ordered Cd₀.₂₅Hg₀.₇₅S₀.₂₅Te₀.₇₅ (Amm2), under biaxial strain of -1% in the (001) plane
functional: r²SCAN
average volume per atom: 32.8 Å^3/atom

In₂Al₄As₅Sb (P3m1)
functional: PBEsol
average volume per atom: 25.6 Å^3/atom

Au₅AgSb (P4/mmm), under biaxial strain of -3% in the (100) plane
functional: PET-OMat-S (machine-learned potential)
average volume per atom: 19.9 Å^3/atom

Ti₄AlSn (P6̄m2)
functional: PBEsol
average volume per atom: 16.9 Å^3/atom